formula, system, functional, remark, result
gas-phase reaction SiH(NMe2)3 → Si(NMe2)2 + HNMe2, -, ωB97M-V//PBE0-D3(BJ), not checked against measurements, "ΔH^‡(298 K), single step 298.9 kJ mol⁻¹; one-step Gibbs energy of the transition state relative to the reactants at 298 K and 1 bar 297 kJ mol⁻¹; one-step Gibbs energy of the transition state relative to the reactants at 500 K and 1 bar 296 kJ mol⁻¹; one-step Gibbs energy of the transition state relative to the reactants at 700 K and 1 bar 294 kJ mol⁻¹"
gas-phase reaction V(OMe)4 + NH3 → V(NH2)(OMe)3 + MeOH, -, PBE0-D3(BJ), not checked against measurements; the barrier from the reactants' complex may be much higher, "ΔH^‡ at 298 K for one step, referenced to isolated reactants 48.5 kJ mol⁻¹; entropy change from separated reactants to the transition state of one step (298 K, 1 bar) -162 J/(mol K)"
gas-phase reaction InCl2(NHMe) → InHCl2 + HN=CH2, -, CCSD(T)//PBE0-D3(BJ), not checked against measurements, "ΔH^‡(298 K), single step 166.2 kJ mol⁻¹"
the gas-phase reaction MoOF4 + SiCl(OSiH3)3 → MoOClF3 + SiF(OSiH3)3, second reactant: a molecular model of a chloride; surface modeled: silica, r2SCAN-D4//ωB97X-D3(BJ), not checked against measurements, enthalpy of the singlet transition state relative to the separated reactants at 298 K 55.8 kJ mol⁻¹
the gas-phase reaction tmeda → CH3N(CH3)CHCH2 + HN(CH3)2, tmeda: tetramethylethylenediamine, ωB97M(2)//PBE0-D3(BJ), the same calculation in ωB97M-V missed its lab check on main-group barriers, ΔH‡_298 (single step) 259.4 kJ mol⁻¹
the gas-phase reaction Al(C2H5)2(CH3) → AlH(C2H5)(CH3) + C2H4, -, r2SCAN-D4//PBE0-D3(BJ), the same calculation in ωB97M-V missed its lab check on main-group barriers; the saddle lies below the separated products, ΔH‡_298 (single step) 108.4 kJ mol⁻¹
TiBr4 + SiH(CH3)3 → TiHBr3 + SiBr(CH3)3 (gas-phase ligand exchange), -, ωB97M-V//ωB97X-D3(BJ), not checked against measurements, enthalpy of the singlet transition state relative to the separated reactants at 298 K 89.9 kJ mol⁻¹
gas-phase reaction cyclo[CH(CH2CH3)CH2CH2CH2CH2CH2] → cyclo[C(CH2CH3)CH2CH2CH2CH2CH] + H2, -, PBE0-D3(BJ)//ωB97M-V, the same calculation in ωB97M-V missed its lab check on main-group barriers, ΔH‡_298 (single step) 425.4 kJ mol⁻¹
gas-phase conversion of AlH(CH3)2 to AlH(SiCl3)(CH3) via silylation by SiHCl3 with release of CH4, -, r2SCAN-D4//ωB97X-D3(BJ), not checked against measurements, enthalpy of the singlet transition state relative to the separated reactants at 298 K 93.0 kJ mol⁻¹
gas-phase reaction Si(CH3)3(N(CH3)2) + Si(OH)(OSiH3)3 → Si(CH3)3(OSi(OSiH3)3) + HN(CH3)2, second reactant: a molecular model of a lone silanol; surface modeled: silica, ωB97M-V//ωB97X-D3(BJ), not checked against measurements, enthalpy of the singlet transition state relative to the separated reactants at 298 K 15.7 kJ mol⁻¹
gas-phase reaction SiH3(NSi2H6) + H2O → SiH2(NSi2H6)(OH) + H2, NSi2H6: disilylamido, ωB97M(2)//PBE0-D3(BJ), not checked against measurements; the barrier from the reactants' complex may be much higher, "ΔH^‡ at 298 K for one step, referenced to isolated reactants 134.7 kJ mol⁻¹"
WO2Cl2 + Si2H6 → WH(O)2Cl + SiH3SiH2Cl (gas-phase ligand exchange), -, PBE0-D3(BJ)//ωB97X-D3(BJ), not checked against measurements, enthalpy of the singlet transition state relative to the separated reactants at 298 K 91.6 kJ mol⁻¹
the gas-phase insertion SiBr4 + SiCl2 → SiBr3SiBrCl2, -, ωB97M-V//ωB97X-D3(BJ), this method missed its lab check on activation energies, enthalpy of the singlet transition state relative to the separated reactants at 298 K 44.7 kJ mol⁻¹
gas-phase reaction Ir(hfac)(C2H4)2 + H2 → IrH(C2H4)2 + Hhfac, hfac: hexafluoroacetylacetonato, PBE0-D3(BJ), not checked against measurements; the saddle lies below the separated products; oxidative addition wasn't searched, "ΔH^‡ at 298 K for one step, referenced to isolated reactants 90.5 kJ mol⁻¹; entropy change from separated reactants to the transition state of one step (298 K, 1 bar) -102 J/(mol K)"
gas-phase reaction SnH3(iBu) → SnH4 + Me2C=CH2, -, PBE0-D3(BJ), not checked against measurements, "ΔH^‡(298 K), single step 300.8 kJ mol⁻¹; one-step activation entropy at 298 K and 1 bar -12 J/(mol K)"
reaction of TiCl4 with CH3OH to form Ti(CH3O)Cl3 and HCl in the gas phase, -, PW6B95-D3(BJ)//ωB97X-D3(BJ), the same calculation in ωB97M-V missed its lab check on activation energies, enthalpy of the singlet transition state relative to the separated reactants at 298 K 21.1 kJ mol⁻¹
gas-phase reaction AlMe2(OiPr) + H2O → AlMe(OH)(OiPr) + CH4, -, CCSD(T)//PBE0-D3(BJ), not checked against measurements; the reactants first form a complex; the barrier from the reactants' complex may be much higher, "ΔH^‡ at 298 K for one step, referenced to isolated reactants -2.4 kJ mol⁻¹"
gas-phase reaction cyclo[C(CH3)(SiH3)CHCHCHCH] → cyclo[CH(CH3)CHCHCHCH] + SiH2, -, rev-vdW-DF2//ωB97M-V, the same calculation in ωB97M-V missed its lab check on main-group barriers; the saddle lies below the separated products, ΔH‡_298 (single step) 240.2 kJ mol⁻¹
gas-phase reaction Zr(CH3)2Cp2 → Zr(CH2)Cp2 + CH4, -, PBE0-D3(BJ), the same calculation in ωB97M-V missed its lab check on main-group barriers, "ΔH‡_298 (single step) 152.6 kJ mol⁻¹; ΔS‡(298 K, 1 bar), single step -17 J/(mol K)"
reaction of Rh(CH2CHCH2)3 with HCOOH to form Rh(CH2CHCH2)2(HCOO) and CH3CHCH2 in the gas phase, -, r2SCAN-D4//ωB97X-D3(BJ), "the same calculation in ωB97M-V missed its lab check on activation energies; part of the path wasn't followed, so the barrier may be higher", enthalpy of the singlet transition state relative to the separated reactants at 298 K 39.4 kJ mol⁻¹
gas-phase reaction P(NEtMe)3 + H2O → P(NEtMe)2(OH) + HNEtMe, -, ωB97M-V//PBE0-D3(BJ), not checked against measurements; the barrier from the reactants' complex may be much higher, "ΔH^‡ at 298 K for one step, referenced to isolated reactants 125.6 kJ mol⁻¹; one-step Gibbs activation energy at 298 K and 1 bar with respect to the free reactants 178 kJ mol⁻¹; one-step Gibbs activation energy at 500 K and 1 bar with respect to the free reactants 213 kJ mol⁻¹; one-step Gibbs activation energy at 700 K and 1 bar with respect to the free reactants 246 kJ mol⁻¹"
"TiBr4 + SiH3N(CH3)2 → Ti(N(CH3)2)Br3 + SiH3Br (ligand exchange, gas phase)", -, r2SCAN-D4//ωB97X-D3(BJ), not checked against measurements, enthalpy of the singlet transition state relative to the separated reactants at 298 K 46.9 kJ mol⁻¹
gas-phase reaction SiH3N(CH3)2 → SiHN(CH3)2 + H2, -, optB88-vdW//PBE0-D3(BJ), the same calculation in ωB97M-V missed its lab check on main-group barriers, ΔH‡_298 (single step) 231.1 kJ mol⁻¹
the gas-phase reaction CoCp(CO)2 + NH3 → Co(NH2)(CO)2 + CpH, -, ωB97M(2)//ωB97M-V, not checked against measurements; the saddle lies below the separated products; the products need a change of spin; the barrier from the reactants' complex may be much higher, "ΔH^‡ at 298 K for one step, referenced to isolated reactants 224.4 kJ mol⁻¹"
TaI5 + SiH2Cl2 → TaHI4 + SiHCl2I (gas-phase ligand exchange), -, PBE0-D3(BJ)//ωB97X-D3(BJ), not checked against measurements, enthalpy of the singlet transition state relative to the separated reactants at 298 K 48.9 kJ mol⁻¹
the gas-phase oxidative addition Rh(acac) + H2O → RhH(acac)(OH), acac: acetylacetonate, ωB97M-V//ωB97X-D3(BJ), this method missed its lab check on activation energies; a ground state's spin is unsure, enthalpy of the singlet transition state relative to the separated reactants at 298 K 7.3 kJ mol⁻¹
gas-phase reaction SbH2Et → SbH + C2H6, -, ωB97M(2)//PBE0-D3(BJ), not checked against measurements; the products need a change of spin, "ΔH^‡(298 K), single step 180.0 kJ mol⁻¹"
gas-phase reaction HF + cyclo[NHSiH2NHSiH2] → NH2SiH2NHSiH2F, second reactant: a molecular model of a silazane ring of two Si; surface modeled: silicon nitride, CCSD(T)//ωB97X-D3(BJ), not checked against measurements; a structure keeps a stray imaginary mode, enthalpy of the singlet transition state relative to the separated reactants at 298 K 42.4 kJ mol⁻¹
gas-phase oxygen transfer Ru(chd)(CO)2 + N2O → RuO(chd)(CO)2 + N2, "chd: 1,3-cyclohexadiene", PW6B95-D3(BJ)//ωB97X-D3(BJ), the same calculation in ωB97M-V missed its lab check on activation energies; a lower saddle may exist, enthalpy of the singlet transition state relative to the separated reactants at 298 K 123.8 kJ mol⁻¹
gas-phase reaction between OsO4 and H2O yielding the addition product OsO3(OH)2, -, ωB97M-V//ωB97X-D3(BJ), not checked against measurements, enthalpy of the singlet transition state relative to the separated reactants at 298 K 112.0 kJ mol⁻¹
gas-phase reaction Cu(OiPr) → Cu(OH) + propene, -, ωB97M(2)//ωB97M-V, not checked against measurements, "ΔH^‡(298 K), single step 234.7 kJ mol⁻¹"
gas-phase reaction TiCp(NMe2)3 + NH3 → TiCp(NH2)(NMe2)2 + HNMe2, -, CCSD(T)//PBE0-D3(BJ), not checked against measurements; the barrier from the reactants' complex may be much higher, "ΔH^‡ at 298 K for one step, referenced to isolated reactants 68.9 kJ mol⁻¹"